First-principles data

At the DFT-PBEsol level, ordered In0.4Ga0.6N (Imm2, #44) shows a hole effective mass (harmonic mean over directions) of 0.909 m_e, a Voigt–Reuss–Hill shear modulus of 79.02 GPa, a Hill Young's modulus EH of 203.8 GPa, a VRH Poisson's ratio of 0.290 and a calculated Vickers hardness (empirical relation) of 11.93 GPa.
At the DFT-PBEsol level, MgZn2Hg2Te5 (Imm2, #44) shows a hole effective mass (harmonic mean over directions) of 0.111 m_e, a Voigt–Reuss–Hill shear modulus of 16.25 GPa, a Hill Young's modulus EH of 43.35 GPa, a VRH Poisson's ratio of 0.334 and a longitudinal wave velocity of the polycrystalline aggregate of 3.220 km/s.
According to DFT-r2SCAN, Na2BiIO6 (Fm-3m, #225) (remark: doubtful: two programs disagree under PBEsol) has a hole effective mass (harmonic mean over directions) of 0.556 m_e.
At the DFT-HSE06 level, BaSrAl4O8 (P1, #1) (remark: doubtful) shows a hole effective mass (harmonic mean over directions) of 6.556 m_e.
According to DFT-PBEsol, ScNbO4 (I41/a) has a hole effective mass (harmonic mean over directions) of 1.659 m_e and an ω_max(Γ) of the simulation cell of 775.4 1/cm.
At the rVV10 level, MgPbS2 (P63mc, #186) shows a hole effective mass (harmonic mean over directions) of 0.940 m_e, a Voigt–Reuss–Hill shear modulus of 12.87 GPa, a Hill Young's modulus EH of 35.06 GPa, a C11 of 63.29 GPa and a C12 of 36.27 GPa.
According to WC, MgZn2S2Se (P3m1, #156) has a hole effective mass (harmonic mean over directions) of 0.351 m_e.
At the DFT-r2SCAN level, CsRb2TeF (P4/mmm, #123) shows a hole effective mass (harmonic mean over directions) of 0.670 m_e, a Voigt–Reuss–Hill shear modulus of 11.57 GPa, a Hill Young's modulus EH of 28.98 GPa, a C11 of 37.26 GPa and a C12 of 12.69 GPa.
According to DFT (LDA), Ga2BP3 (I-4m2, #119) has a hole effective mass (harmonic mean over directions) of 0.232 m_e.
According to DFT-r2SCAN, Sc2GaAlN4 (P4mm, #99) has a hole effective mass (harmonic mean over directions) of 0.392 m_e.
According to AK13, BeZnCdTe3 (Cc, #9) has a hole effective mass (harmonic mean over directions) of 0.338 m_e.
According to DFT-PBEsol, Li3AgCl4 (R3m, #160) has a hole effective mass (harmonic mean over directions) of 2.153 m_e, a Voigt–Reuss–Hill shear modulus of 6.10 GPa, a Hill Young's modulus EH of 16.99 GPa, a C11 of 33.61 GPa and a C12 of 20.30 GPa.
According to GFN1-xTB (tight binding), TiSi4C5 (P3m1) has a hole effective mass (harmonic mean over directions) of 1.236 m_e, a Voigt–Reuss–Hill shear modulus of 98.19 GPa, a Hill Young's modulus EH of 251.7 GPa, a C11 of 368.3 GPa and a C12 of 128.9 GPa.
According to DFT-PBEsol, Rb3HCl2 (P-3m1, #164) (remark: doubtful) has a hole effective mass (harmonic mean over directions) of 7.128 m_e.
At the HLE17 level, Mg3GeN3 (R-3, #148) shows a hole effective mass (harmonic mean over directions) of 1.206 m_e.
According to r²SCAN+D3(BJ), ZnAl2Se2S2 (P2, #3) (remark: doubtful) has a hole effective mass (harmonic mean over directions) of 0.849 m_e.
According to DFT-PBEsol, CsNaMg2AsP (Imm2, #44) has a hole effective mass (harmonic mean over directions) of 0.622 m_e, a Voigt–Reuss–Hill shear modulus of 12.32 GPa, a Hill Young's modulus EH of 31.18 GPa, an ω_max(Γ) of the simulation cell of 359.2 1/cm, an energy relative to the composition-weighted average of CsNaMg2P2 and CsNaMg2As2 in their P4mm forms of 1.212 meV per atom and a VRH Poisson's ratio of 0.266.
According to GLLB-SC, TlHF2 (R-3m, #166) has a hole effective mass (harmonic mean over directions) of 3.902 m_e.
At the PBEsol+D3(BJ) level, K2TeBr3Cl3 (Cm, #8) shows a hole effective mass (harmonic mean over directions) of 0.886 m_e.
At the DFT (LDA) level, Al2BP3 (I-4m2) shows a hole effective mass (harmonic mean over directions) of 0.333 m_e.
At the vdW-DF-cx level, MgCd2ZnSe4 (Pmm2, #25) shows a hole effective mass (harmonic mean over directions) of 0.281 m_e.
According to DFT-r2SCAN, LiBrF2 (R-3m) (remark: doubtful) has a hole effective mass (harmonic mean over directions) of 0.935 m_e.
At the DFT-PBEsol level, Sr3Y2O6 (I4/mmm) shows a hole effective mass (harmonic mean over directions) of 1.377 m_e.
At the N12 level, In2Ga3P4Sb (Cm) shows a hole effective mass (harmonic mean over directions) of 0.163 m_e and an energy relative to the composition-weighted average of In5P4Sb and Ga5P4Sb in their Cm forms of 6.650 meV per atom.
According to SCAN+rVV10, CsInH4 (F-43m) has a hole effective mass (harmonic mean over directions) of 1.105 m_e.
At the DFT-PBEsol level, Rb2CaMgF6 (Fm-3m, #225) (remark: doubtful) shows a hole effective mass (harmonic mean over directions) of 3.172 m_e.
According to optB86b-vdW, LiIn3As2Te2 (P-4m2, #115) has a hole effective mass (harmonic mean over directions) of 0.118 m_e.
At the DFT-r2SCAN level, CsIrS2 (R-3m, #166) shows a hole effective mass (harmonic mean over directions) of 0.795 m_e.
At the DFT-PBEsol level, K2GaO2F (P-3m1, #164) (remark: doubtful) shows a hole effective mass (harmonic mean over directions) of 4.341 m_e.
At the TASK level, KLiCdS2 (I-4m2, #119) shows a hole effective mass (harmonic mean over directions) of 1.181 m_e.
At the DFT-r2SCAN level, MgBeCu2F8 (P-1, #2) (remark: doubtful) shows a hole effective mass (harmonic mean over directions) of 8.719 m_e.
According to DFT (LDA), Si2Sb2Te3Se3 (P1, #1) has a hole effective mass (harmonic mean over directions) of 0.443 m_e and an ω_max(Γ) of the simulation cell of 518.4 1/cm.